Computed values

Formula & Space group & System & Method & Bader charge of the Fe atom in charge state +1 [e] & Bader charge of the Fe atom in charge state 0 [e] & Bader charge of the Fe atom in charge state -1 [e] \\
\hline
InAl$_{7}$N$_{8}$ & Cm & Fe incorporated on the In sublattice ($\mathrm{Fe_{In}}$), an ordered alloy & DFT-r2SCAN & 1.54 & 1.51 & 1.16 \\